Antisite disorder in IrAl in Pm-3m (long-range order parameter 0.91, where 1 is ordered and 0 random, atoms at rest, averaged over directions) was studied in r²SCAN + Kubo-Greenwood on PBEsol geometries (remark: not checked against measurements; over 15% unsure, as the sampled cells differ; spin-orbit coupling, which is left out, would probably raise it; a cell changed shape, which a film might not allow), where its ρ<sub>0</sub> equals 191 uOhm cm.
Within HSE06, H interstitial in amorphous InGaZnO<sub>4</sub> (cooling rate 270 K/ps) (168-atom sample no. 6, Fermi level at the conduction band minimum, against ½H2) (remark: a learned potential made the glass; the activation energy is too high, to judge by measurements) is found to have a formation energy of the most stable site plus percolation barrier for migration, charge +1 of 0.12 eV.
the fragmentation of gaseous Sb(OH)<sub>2</sub> into Sb(OH) and OH⁻ upon electron capture was studied in r²SCAN-D4//ωB97X-D3(BJ) (remark: not checked against measurements), where its thermochemical threshold E<sub>th</sub>(0 K) equals 1.72 eV.
Within transition-state theory on rev-vdW-DF2//r²SCAN+rVV10, the reaction HfCp(NMe2)3 → Hf(C5H5)(NMe2)2* + NMe2* (HfCp(NMe2)3 = (cyclopentadienyl)tris(dimethylamido)hafnium) at a full inhibitor layer of isopropanol (bound by iPrOH → C3H7O* + ½ H2; 4.0 per nm²), less one molecule per cell, on pristine W(110) (1.48 nm² cell, gas at 10 Pa) (remark: not checked against measurements; a product has no bond to the surface, and might desorb; an unconfirmed saddle; the inhibitors move aside, over an unknown barrier; the product can fall back, so it assumes a further step that takes 1 s; with estimated vibrations) is found to have a log₁₀ of the net reaction rate per surface site (s⁻¹) at 150 °C, side reactions ignored of -30.8, a log₁₀ of the net reaction rate per surface site (s⁻¹) at 250 °C, side reactions ignored of -28.6 and a log₁₀ of the net reaction rate per surface site (s⁻¹) at 350 °C, side reactions ignored of -27.2.
an In<sub>2</sub>S<sub>3</sub> monolayer (α-In<sub>2</sub>Se<sub>3</sub> prototype) (at +4% biaxial strain, uniform polarization reversal at fixed lattice, starting with the fourfold metal below and sixfold above, s is the path length over all atoms) was studied in r²SCAN+rVV10 (remark: not checked against measurements), where its ΔV at s = 2.11 Å (vacuum above minus vacuum below) equals -0.39 V and its ΔV at s = 2.4 Å (vacuum above minus vacuum below) equals 0.00 V.
Within r2SCAN, Y substituting for Ru at the I1 intrinsic stacking fault on (0001) in hexagonal Ru in P6<sub>3</sub>/mmc is found to have an yttrium Bader net charge at the nearest site to the fault plane of 1.50 e, a nearest-neighbor distance of Y on the site nearest the fault plane of 2.772 Å, a net atomic charge of Y from Bader analysis, far from the fault of 1.47 e, an Y nearest-neighbour distance far from the fault plane of 2.746 Å and a relaxation volume at a bulk-like site far from the fault plane of 9.9 Å³.
Within r²SCAN with HSE06 band edges, substitutional Ni on the Al site (NiAl) in monoclinic GaAl<sub>7</sub>N<sub>8</sub> in Cm (an ordered alloy, on the 2a site with 4 N neighbours at a mean 1.90 Å, in the growth that favours it most, with chemical potentials relative to the elements of -0.66 eV for Ni and -2.23 eV for Al) (remark: the defect may not keep this charge in a larger cell; an unsure finite-size correction; not checked against measurements) is found to have a defect formation energy ΔH<sub>D</sub>,q (q = +3, E<sub>F</sub> = E<sub>V</sub>) of 3.18 eV.
Within RPBE on r²SCAN geometries, osmium on a niobium site at a coherent twin boundary (CTB) on (112) in cubic Nb in Im-3m (after sliding sideways from the ideal structure) (remark: not checked against measurements) is found to have a segregation energy at the site closest to the fault plane (negative = bound) of 0.224 eV and a segregation energy at the lowest-energy site near the fault (negative = bound) of 0.088 eV.
The etch step (*O)3Si(OH) + HCl(g) → (*O)3SiCl + H2O(g) (HCl replacing OH) on amorphous SiO<sub>2</sub> (4.1 OH/nm²) (at a site where one Si atom starts bonded to O at 1.60, O at 1.63, O at 1.64, O at 1.64 Å, 1.45 nm² cell) was studied in transition-state theory on rev-vdW-DF2//r²SCAN+rVV10 (remark: r2SCAN+rVV10 missed its lab check on barriers; one patch of a glass that a learned potential made; one site of one small amorphous model; the surface is metastable, as it has a lower form), where its log10 of the rate in s⁻¹ at which a free site reacts over the barrier with the gas at 1 Torr, 25 °C equals -11.9, its log10 of the rate in s⁻¹ at which a free site reacts over the barrier with the gas at 1 Torr, 250 °C equals -5.9, its log10 of the rate in s⁻¹ at which a free site reacts over the barrier with the gas at 1 Torr, 600 °C equals -2.6, its log10 of the rate coefficient in s⁻¹ for crossing the activation barrier from the adsorbed state, 25 °C equals -6.9, its log10 of the rate coefficient in s⁻¹ for crossing the activation barrier from the adsorbed state, 250 °C equals 1.2 and its log10 of the rate coefficient in s⁻¹ for crossing the activation barrier from the adsorbed state, 600 °C equals 5.4.
thermal ABC-type ALD of CoSi<sub>2</sub> (A = Co<sub>2</sub>(CO)<sub>8</sub>, B = SiCl<sub>4</sub>, C = H<sub>2</sub>) on Si-terminated CoSi<sub>2</sub>(111) (doses: 10 Pa for 2 s then 100 Pa for 10 s then 100 Pa for 10 s, with 5 s purges) was studied in a mean-field microkinetic model on optB88-vdW//rev-vdW-DF2 (worse than guessing on published processes) (remark: this model missed its lab check; growth from the precursor alone may be false; the model has no sink for the precursor's carbon, so any that stays limits growth; no growth of CoSi2, with solid C favoured; that may be false, as this functional puts deposition too far uphill), where its net growth per cycle (GPC) of Co at 100 °C equals 0.00 atoms/nm² and its net growth per cycle (GPC) of Si at 100 °C equals 0.00 atoms/nm².
an unsupported 8-cation-layer (101) slab cleaved from ferroelectric o-HfO<sub>2</sub> (Pca21) (polar axis c, in-plane lattice relaxed, with areas as cut, with 1 × (OH⁻ added on the positive face and H⁺ added on the negative face) per 36 Å² cell) was studied in r²SCAN+rVV10 (remark: not checked against measurements), where its cation layer 1 effective coordination number (layers numbered from the +P face) equals 5.3, its cation layer 2 effective coordination number (layers numbered from the +P face) equals 7.0, its cation layer 3 effective coordination number (layers numbered from the +P face) equals 6.9, its cation layer 4 effective coordination number (layers numbered from the +P face) equals 6.7, its cation layer 5 effective coordination number (layers numbered from the +P face) equals 6.8 and its cation layer 6 effective coordination number (layers numbered from the +P face) equals 6.8.
gaseous IrO2⁺ (singlet, cation of: iridium dioxide) was studied in B2GP-PLYP-D3(BJ)//ωB97X-D3(BJ), where its electronic energy of the triplet state with respect to the singlet state equals 1.50 eV.
[Ru(C<sub>2</sub>H<sub>8</sub>N<sub>2</sub>)(OH)(H<sub>2</sub>O)<sub>3</sub>]2+ in water (octahedral, doublet, ligand bound by 2 amine N; ligand, in any protonation state: ethylenediamine) was studied in ωB97M-V/SMD//B3LYP-D4 with no outer waters, where its IAO partial charge of Ru equals 1.26 e, its intrinsic atomic orbital charge on the ethylenediamine ligand equals 0.67 e, its q<sub>IAO</sub>(OH ligand) equals -0.47 e, its mean IAO fragment charge per aquo ligand equals 0.18 e, its charge of the most positive hydrogen atom in the intrinsic atomic orbital basis equals 0.446 e and its spin population on Ru equals 0.88.
The reaction O-H* + MoO2Cl2 → O-MoO2Cl* + HCl at a full inhibitor layer of 1-octanethiol (bound by OctSH + OH* → C8H17S* + H2O; 4.5 per nm²), less one molecule per cell, on OH-terminated amorphous Al<sub>2</sub>O<sub>3</sub> (7.2 OH nm⁻²) (1.11 nm² cell, gas at 10 Pa) was studied in transition-state theory on rev-vdW-DF2//r²SCAN+rVV10 (remark: not checked against measurements; one patch of a glass that a learned potential made; the slab has a lower form; with estimated vibrations), where its log₁₀ of the net reaction rate per surface site (s⁻¹) at 250 °C, side reactions ignored equals -2.6, its log₁₀ of the net reaction rate per surface site (s⁻¹) at 400 °C, side reactions ignored equals -2.1 and its log₁₀ of the net reaction rate per surface site (s⁻¹) at 550 °C, side reactions ignored equals -1.7.
An In atom (bonded to 3 C, and to O of the surface) of intact adsorbed InMe3 on dimerized Si(100) (2×1) fully covered by OH/H pairs, one per dimer, with the OH groups in line along one side of the row (coverage 0.85 per nm²) was studied in PBEsol ΔSCF on r²SCAN+rVV10 geometries (remark: not checked against measurements), where its ΔCEBE(In 3d5/2) relative to In bonded to 3 C in gas-phase InMe3 equals -2.12 eV.
gaseous IrCp⁻ (quartet, anion of: (cyclopentadienyl)iridium) was studied in B2GP-PLYP-D3(BJ)//ωB97X-D3(BJ), where its electronic spin-state splitting E<sub>doublet</sub> − E<sub>quartet</sub> equals 0.61 eV.